First-principles data

r²SCAN+rVV10 gives a freestanding (100)-oriented monoclinic HfO2 (P21/c) thin film with a thickness of 6 cation layers (27 Å² surface cell, 1 H2O added to each of the top and bottom faces) (remark: not checked against measurements) a longitudinal surface stress along the 5.18 Å edge of the surface cell (negative if compressive) of 0.90 N/m, an in-plane surface stress normal to the 5.18 Å lattice vector (positive = tensile) of -0.03 N/m and a shear surface stress abs(f12) (axis 1 along the 5.18 Å lattice vector) of 0.04 N/m.